the aqueous cleavage of the Ge-N bond of Ge(OH)3-NH2 (a cluster model of the oxidised surface of a nitride of Ge) by HF2⁻, 3 further explicit waters, etchant at 1 mol/L, associative path by ωB97M-V/SMD//B3LYP-D4 (remark: this method missed its lab check) => electronic energy of the post-reaction complex with respect to the separated reactants -102.8 kJ mol⁻¹